Calculated properties

compound; space group; functional; remark; highest zone-center phonon [cm⁻¹]
MgAg4Al2; R-3m; PET-OMat-S (machine-learned potential); without LO-TO splitting; 256
Co3Pt3Ni; R3m; GGA-PBEsol; without LO-TO splitting; 293